Computed values

PET-MAD-S 1.6 (machine-learned potential) run on Au8In2Ge (#71) finished: bulk modulus B = 99 GPa
DFT-PBEsol run on SrCu3 (#194) finished: bulk modulus B = 62 GPa
r2SCAN+rVV10 run on WHfTeS3 (#8) finished: bulk modulus B = 37 GPa
DFT-HSE06 run on Ti4Au4AlTl3 (#215) finished: bulk modulus B = 119 GPa